GaRhNb$_6$ [Pm-3]
functional: r2SCAN
density of states within about 0.2 eV of the Fermi level: 1.104 states/eV per atom

lutetium monoxide [P6$_3$/mmc], using the ScO cell parameters
functional: PBEsol
density of states within about 0.2 eV of the Fermi level: 0.254 states/eV per atom
Drude plasma energy (mean over directions): 5.314 eV
Drude plasma energy (in the basal plane): 3.583 eV
Drude plasma energy (along c): 7.684 eV
resistivity times mean free path, ρλ (mean over directions): 12.49 10⁻¹⁶ Ω m²
resistivity times mean free path, ρλ (in the basal plane): 28.08 10⁻¹⁶ Ω m²

YLa$_2$Ag [I-4m2]
functional: mBEEF
remark: doubtful: the average over energy may be far from the value at the Fermi level itself, and can even change the other way
density of states within about 0.2 eV of the Fermi level: 1.486 states/eV per atom

Zr$_3$Sb$_2$ [R-3m]
functional: OFR2
density of states within about 0.2 eV of the Fermi level: 0.924 states/eV per atom